* an O vacancy near the interface of orthorhombic HfO2(100) on amorphous SiO2, 0.7 Å into the orthorhombic HfO2 from interface 1, at a site bonded to 2 Hf: r²SCAN (remark: one site in one model; shallow levels aren't counted; a lower state of another sort isn't counted) stable charge with the Fermi level at the VBM of orthorhombic HfO2 2 e, stable charge with the Fermi level at the CBM of orthorhombic HfO2 0.00 e